First-principles data

Task: estimate the r2SCAN+U result for MnV2O5 (space group Cmcm) (remark: without scattering by spins).
Answer: κL along a at 300 K (BTE, r2SCAN+U) 9.90 W/(m·K), lattice thermal conductivity along the b axis at 300 K (BTE, r2SCAN+U) 9.68 W/(m·K), r²SCAN+U Boltzmann transport lattice thermal conductivity κ_lat along [001] at 300 K 10.24 W/(m·K), r2SCAN+U Boltzmann-transport lattice thermal conductivity κl along the highest-κ direction at 300 K 10.24 W/(m·K) and r2SCAN+U BTE mean phonon thermal conductivity at 300 K neglecting phonon-isotope scattering 9.94 W/(m·K)

Task: estimate the r2SCAN+U result for Cu₂Nd₄O₇ (space group No. 12).
Answer: κL along a at 300 K (BTE, r2SCAN+U) 1.65 W/(m·K), lattice thermal conductivity along the b axis at 300 K (BTE, r2SCAN+U) 3.32 W/(m·K), r²SCAN+U Boltzmann transport lattice thermal conductivity κ_lat along [001] at 300 K 2.87 W/(m·K), r2SCAN+U Boltzmann-transport lattice thermal conductivity κl along the highest-κ direction at 300 K 3.32 W/(m·K), r2SCAN+U BTE phonon MFP at 50% thermal conductivity accumulation at 300 K 3.5 nm and r2SCAN+U BTE mean phonon thermal conductivity at 300 K neglecting phonon-isotope scattering 2.55 W/(m·K)

Task: estimate the r2SCAN+U result for Mg₃₀MnO₃₂Zn (space group No. 123) (remark: without scattering by spins).
Answer: κL along a at 300 K (BTE, r2SCAN+U) 28.02 W/(m·K), lattice thermal conductivity along the b axis at 300 K (BTE, r2SCAN+U) 28.02 W/(m·K), r²SCAN+U Boltzmann transport lattice thermal conductivity κ_lat along [001] at 300 K 26.72 W/(m·K), r2SCAN+U Boltzmann-transport lattice thermal conductivity κl along the highest-κ direction at 300 K 28.02 W/(m·K) and r2SCAN+U BTE mean phonon thermal conductivity at 300 K neglecting phonon-isotope scattering 28.77 W/(m·K)

Task: estimate the r2SCAN+U result for LiMnO₄V (space group No. 63) (remark: without scattering by spins).
Answer: κL along a at 300 K (BTE, r2SCAN+U) 6.08 W/(m·K), lattice thermal conductivity along the b axis at 300 K (BTE, r2SCAN+U) 5.57 W/(m·K), r²SCAN+U Boltzmann transport lattice thermal conductivity κ_lat along [001] at 300 K 6.98 W/(m·K), r2SCAN+U Boltzmann-transport lattice thermal conductivity κl along the highest-κ direction at 300 K 6.98 W/(m·K) and r2SCAN+U BTE mean phonon thermal conductivity at 300 K neglecting phonon-isotope scattering 6.23 W/(m·K)

Task: estimate the r2SCAN+U result for MnO₆Sn₂ (space group No. 136) (remark: without scattering by spins).
Answer: κL along a at 300 K (BTE, r2SCAN+U) 27.62 W/(m·K), lattice thermal conductivity along the b axis at 300 K (BTE, r2SCAN+U) 27.62 W/(m·K), r²SCAN+U Boltzmann transport lattice thermal conductivity κ_lat along [001] at 300 K 32.96 W/(m·K), r2SCAN+U Boltzmann-transport lattice thermal conductivity κl along the highest-κ direction at 300 K 32.96 W/(m·K) and r2SCAN+U BTE mean phonon thermal conductivity at 300 K neglecting phonon-isotope scattering 30.70 W/(m·K)

Q: What does r2SCAN+U give for ZnV2O4 (space group I41/a) (remark: without scattering by spins)?
A: The κL along a at 300 K (BTE, r2SCAN+U) is 26.21 W/(m·K), the lattice thermal conductivity along the b axis at 300 K (BTE, r2SCAN+U) is 26.21 W/(m·K), the r²SCAN+U Boltzmann transport lattice thermal conductivity κ_lat along [001] at 300 K is 28.07 W/(m·K), the r2SCAN+U Boltzmann-transport lattice thermal conductivity κl along the highest-κ direction at 300 K is 28.07 W/(m·K) and the r2SCAN+U BTE mean phonon thermal conductivity at 300 K neglecting phonon-isotope scattering is 27.28 W/(m·K).

Q: What does r2SCAN+U give for Mn2GeO4 (space group Fd-3m) (remark: without scattering by spins)?
A: The κL along a at 300 K (BTE, r2SCAN+U) is 10.80 W/(m·K), the lattice thermal conductivity along the b axis at 300 K (BTE, r2SCAN+U) is 10.80 W/(m·K), the r²SCAN+U Boltzmann transport lattice thermal conductivity κ_lat along [001] at 300 K is 10.80 W/(m·K), the r2SCAN+U Boltzmann-transport lattice thermal conductivity κl along the highest-κ direction at 300 K is 10.80 W/(m·K) and the r2SCAN+U BTE mean phonon thermal conductivity at 300 K neglecting phonon-isotope scattering is 10.85 W/(m·K).

Task: estimate the r2SCAN+U result for geikielite (MgTiO3) (space group R-3).
Answer: κL along a at 300 K (BTE, r2SCAN+U) 12.55 W/(m·K), lattice thermal conductivity along the b axis at 300 K (BTE, r2SCAN+U) 12.55 W/(m·K), r²SCAN+U Boltzmann transport lattice thermal conductivity κ_lat along [001] at 300 K 11.65 W/(m·K), r2SCAN+U Boltzmann-transport lattice thermal conductivity κl along the highest-κ direction at 300 K 12.55 W/(m·K), r2SCAN+U BTE phonon MFP at 50% thermal conductivity accumulation at 300 K 48.9 nm and r2SCAN+U BTE mean phonon thermal conductivity at 300 K neglecting phonon-isotope scattering 12.39 W/(m·K)
Experiment gives it a thermal conductivity of 6.7 W/(m K) (ceramic, 298 K, 1.7% porosity).

Task: estimate the r2SCAN+U result for alpha-ferrous sulfate (space group No. 63) (remark: without scattering by spins).
Answer: κL along a at 300 K (BTE, r2SCAN+U) 6.83 W/(m·K), lattice thermal conductivity along the b axis at 300 K (BTE, r2SCAN+U) 4.98 W/(m·K), r²SCAN+U Boltzmann transport lattice thermal conductivity κ_lat along [001] at 300 K 4.97 W/(m·K), r2SCAN+U Boltzmann-transport lattice thermal conductivity κl along the highest-κ direction at 300 K 6.83 W/(m·K) and r2SCAN+U BTE mean phonon thermal conductivity at 300 K neglecting phonon-isotope scattering 5.62 W/(m·K)

Task: estimate the r2SCAN+U result for Cu₂NiO₂ (space group No. 15) (remark: without scattering by spins).
Answer: κL along a at 300 K (BTE, r2SCAN+U) 4.55 W/(m·K), lattice thermal conductivity along the b axis at 300 K (BTE, r2SCAN+U) 3.21 W/(m·K), r²SCAN+U Boltzmann transport lattice thermal conductivity κ_lat along [001] at 300 K 6.81 W/(m·K), r2SCAN+U Boltzmann-transport lattice thermal conductivity κl along the highest-κ direction at 300 K 8.80 W/(m·K) and r2SCAN+U BTE mean phonon thermal conductivity at 300 K neglecting phonon-isotope scattering 5.58 W/(m·K)

Task: estimate the r2SCAN+U result for As₂F₂MgO₈V₂ (space group No. 1) (remark: without scattering by spins).
Answer: κL along a at 300 K (BTE, r2SCAN+U) 2.25 W/(m·K), lattice thermal conductivity along the b axis at 300 K (BTE, r2SCAN+U) 1.90 W/(m·K), r²SCAN+U Boltzmann transport lattice thermal conductivity κ_lat along [001] at 300 K 2.12 W/(m·K), r2SCAN+U Boltzmann-transport lattice thermal conductivity κl along the highest-κ direction at 300 K 2.25 W/(m·K) and r2SCAN+U BTE mean phonon thermal conductivity at 300 K neglecting phonon-isotope scattering 2.03 W/(m·K)

Task: estimate the r2SCAN+U result for Ca₂MnO₆Sb (space group No. 11) (remark: without scattering by spins).
Answer: κL along a at 300 K (BTE, r2SCAN+U) 4.45 W/(m·K), lattice thermal conductivity along the b axis at 300 K (BTE, r2SCAN+U) 5.58 W/(m·K), r²SCAN+U Boltzmann transport lattice thermal conductivity κ_lat along [001] at 300 K 4.39 W/(m·K), r2SCAN+U Boltzmann-transport lattice thermal conductivity κl along the highest-κ direction at 300 K 5.58 W/(m·K) and r2SCAN+U BTE mean phonon thermal conductivity at 300 K neglecting phonon-isotope scattering 4.85 W/(m·K)

Q: What does r2SCAN+U give for manganese sulfate (space group No. 63) (remark: without scattering by spins)?
A: The κL along a at 300 K (BTE, r2SCAN+U) is 4.98 W/(m·K), the lattice thermal conductivity along the b axis at 300 K (BTE, r2SCAN+U) is 3.13 W/(m·K), the r²SCAN+U Boltzmann transport lattice thermal conductivity κ_lat along [001] at 300 K is 3.62 W/(m·K), the r2SCAN+U Boltzmann-transport lattice thermal conductivity κl along the highest-κ direction at 300 K is 4.98 W/(m·K) and the r2SCAN+U BTE mean phonon thermal conductivity at 300 K neglecting phonon-isotope scattering is 3.92 W/(m·K).

Q: What does r2SCAN+U give for β′-molybdenum trioxide?
A: The κL along a at 300 K (BTE, r2SCAN+U) is 7.52 W/(m·K), the lattice thermal conductivity along the b axis at 300 K (BTE, r2SCAN+U) is 3.47 W/(m·K), the r²SCAN+U Boltzmann transport lattice thermal conductivity κ_lat along [001] at 300 K is 4.97 W/(m·K), the r2SCAN+U Boltzmann-transport lattice thermal conductivity κl along the highest-κ direction at 300 K is 7.52 W/(m·K), the r2SCAN+U BTE phonon MFP at 50% thermal conductivity accumulation at 300 K is 9.1 nm and the r2SCAN+U BTE mean phonon thermal conductivity at 300 K neglecting phonon-isotope scattering is 4.73 W/(m·K).

Task: estimate the r2SCAN+U result for MoO₆Zr₂ (space group No. 2) (remark: without scattering by spins).
Answer: κL along a at 300 K (BTE, r2SCAN+U) 23.12 W/(m·K), lattice thermal conductivity along the b axis at 300 K (BTE, r2SCAN+U) 13.64 W/(m·K), r²SCAN+U Boltzmann transport lattice thermal conductivity κ_lat along [001] at 300 K 17.15 W/(m·K), r2SCAN+U Boltzmann-transport lattice thermal conductivity κl along the highest-κ direction at 300 K 23.12 W/(m·K) and r2SCAN+U BTE mean phonon thermal conductivity at 300 K neglecting phonon-isotope scattering 18.11 W/(m·K)

Q: What does r2SCAN+U give for Cr₈Fe₃MgO₁₆ (space group No. 115) (remark: without scattering by spins)?
A: The κL along a at 300 K (BTE, r2SCAN+U) is 18.65 W/(m·K), the lattice thermal conductivity along the b axis at 300 K (BTE, r2SCAN+U) is 18.65 W/(m·K), the r²SCAN+U Boltzmann transport lattice thermal conductivity κ_lat along [001] at 300 K is 17.74 W/(m·K), the r2SCAN+U Boltzmann-transport lattice thermal conductivity κl along the highest-κ direction at 300 K is 18.65 W/(m·K) and the r2SCAN+U BTE mean phonon thermal conductivity at 300 K neglecting phonon-isotope scattering is 18.47 W/(m·K).